DFT results

According to r2SCAN, a vacant O site near the interface of orthorhombic-phase Hf0.5Zr0.5O2(100) on amorphous SiO2 (in the amorphous SiO2, 5.7 Å away from interface 1) (remark: one site in one model; includes a wider rearrangement of the stack; the same calculation in HSE06 missed its lab check) has a position of the +2/0 level above the valence-band top of orthorhombic Hf0.5Zr0.5O2 of 2.46 eV.